When CaS(100) covered by YP(100), coincidence cell 2 is calculated with r2SCAN+rVV10 (remark: this method failed a lab check: work of separation), the work of separation is 0.447 J/m².

When Y3Al5O12(100) covered by SrS(100) is calculated with r2SCAN+rVV10, the work of separation is 0.908 J/m², the shortest distance across is 2.25 Å and the interface dipole is -0.361 eV.

When K2Te(111) covered by WN(0001) is calculated with r2SCAN+rVV10 (remark: this method failed a lab check: work of separation), the work of separation is 0.796 J/m².

We ran r2SCAN+rVV10 on LaTe(100) covered by NbSe2(0001) and found that its work of separation is 1.65 J/m², its shortest distance across is 2.81 Å and its contact potential is 2.95 eV.

We ran r2SCAN+rVV10 on BaNiO3(11-20) covered by BaHI(001) and found that its work of separation is 0.679 J/m², its shortest distance across is 2.78 Å and its interface dipole is 1.27 eV.

We ran r2SCAN+rVV10 on Ni(111)/Y2SiO5(−111) (X2 oxyorthosilicate structure) (remark: this method failed a lab check: a work of adhesion's change between two substrates) and found that its work of separation is 1.21 J/m², its work of adhesion (at most twice the metal's surface energy) is 1.21 J/m² and its contact angle is 121 degrees.

When RbLaSe2(10-14) covered by NaI(100) is calculated with r2SCAN+rVV10, the work of separation is 0.524 J/m², the shortest distance across is 2.95 Å and the interface dipole is 0.408 eV.

When W2C(010) covered by Ag(111) is calculated with r2SCAN+rVV10, the work of separation is 2.89 J/m² and the shortest distance across is 2.23 Å.

When B6O(0001) covered by LaPt2(111) is calculated with r2SCAN+rVV10 (remark: this method failed a lab check: work of separation), the work of separation is 4.16 J/m².

When P2/c NiWO4(010) on Cmc21 Si2N2O(010) is calculated with r2SCAN+rVV10, the work of separation is 2.28 J/m², the shortest distance across is 1.74 Å and the interface dipole is -1.89 eV.

We ran r2SCAN+rVV10 on Ti(10-10) covered by HfN(100) and found that its work of separation is 3.54 J/m², its shortest distance across is 2.17 Å and its contact potential is -1.76 eV.

When P-4m2 AlGaAs2(100) [zincblende (110)] on F-43m BeTe(110) is calculated with r2SCAN+rVV10, the work of separation is 1.54 J/m², the shortest distance across is 2.22 Å and the interface dipole is 0.0824 eV.

We ran r2SCAN+rVV10 on MgSe2(100) covered by CdTe(100) and found that its work of separation is 0.573 J/m², its shortest distance across is 2.77 Å and its interface dipole is -0.332 eV.

When Fm-3m NaBr(100) on I4/mmm Ba3In2O6(001) is calculated with r2SCAN+rVV10, the work of separation is 0.780 J/m², the shortest distance across is 2.35 Å and the interface dipole is 1.59 eV.

When RbI(110) covered by GaSb(110) is calculated with r2SCAN+rVV10, the work of separation is 0.205 J/m², the shortest distance across is 2.95 Å and the interface dipole is 1.18 eV.

We ran r2SCAN+rVV10 on tetragonal BaTiO3(100) covered by Bi2In4S9(100) and found that its work of separation is 0.461 J/m², its shortest distance across is 2.23 Å and its interface dipole is 1.53 eV.

When DyH2(111) covered by WC(11-20) is calculated with r2SCAN+rVV10, the work of separation is 2.52 J/m², the shortest distance across is 1.89 Å and the contact potential is 1.75 eV.

We ran r2SCAN+rVV10 on β-W(100) covered by TiC(100) and found that its work of separation is 4.32 J/m², its shortest distance across is 2.17 Å and its contact potential is -0.448 eV.

When Fm-3m PbF2(111) on C2/c Bi2Se3O10(100) is calculated with r2SCAN+rVV10, the work of separation is 0.364 J/m², the shortest distance across is 2.09 Å and the interface dipole is -0.776 eV.

We ran r2SCAN+rVV10 on ZnTe(110) covered by CrO2(110) (remark: this method failed a lab check: work of separation) and found that its work of separation is 0.950 J/m².

When C2/c BiVO4(11-1) on P63mc GaN(10-10) is calculated with r2SCAN+rVV10, the work of separation is 1.06 J/m², the shortest distance across is 1.89 Å and the interface dipole is -0.534 eV.

When rhombohedral Ga2O3(01-12) covered by Nb3Te(110) is calculated with r2SCAN+rVV10 (remark: this method failed a lab check: work of separation), the work of separation is 3.33 J/m².

We ran r2SCAN+rVV10 on Ca4Sb2O(001) covered by BaS(100) and found that its work of separation is 1.06 J/m², its shortest distance across is 2.87 Å and its interface dipole is -1.14 eV.

We ran r2SCAN+rVV10 on cubic CuI(110) covered by cubic CdSe(110) and found that its work of separation is 0.734 J/m², its shortest distance across is 2.35 Å and its interface dipole is 0.0986 eV.

We ran r2SCAN+rVV10 on MnF2(110) covered by Nb3Al2C(110) (remark: this method failed a lab check: work of separation) and found that its work of separation is 1.27 J/m².

When Sn(100)/InTaO4(010) (wolframite structure) is calculated with r2SCAN+rVV10 (remark: this method failed a lab check: a work of adhesion's change between two substrates), the work of separation is 0.720 J/m² and the work of adhesion (at most twice the metal's surface energy) is 0.719 J/m².

When Er(0001) covered by PdCoO2(01-12) is calculated with r2SCAN+rVV10, the work of separation is 4.55 J/m², the shortest distance across is 2.04 Å and the contact potential is 1.55 eV.

When BeO(10-10) covered by HfN(100), coincidence cell 2 is calculated with r2SCAN+rVV10 (remark: this method failed a lab check: work of separation), the work of separation is 0.930 J/m².

We ran r2SCAN+rVV10 on PbS(100) covered by PbBrF(001) and found that its work of separation is 0.334 J/m², its shortest distance across is 3.28 Å and its interface dipole is -0.208 eV.

When LaSb5O12(10-11) covered by W2C(101) is calculated with r2SCAN+rVV10 (remark: this method failed a lab check: work of separation), the work of separation is 2.75 J/m².

We ran r2SCAN+rVV10 on ZnO(10-10) covered by AlP(110), coincidence cell 2 and found that its work of separation is 2.14 J/m², its shortest distance across is 1.82 Å and its interface dipole is 0.437 eV.

When hexagonal BN(0001) covered by PtTe(0001) is calculated with r2SCAN+rVV10 (remark: this method failed a lab check: work of separation), the work of separation is 0.334 J/m².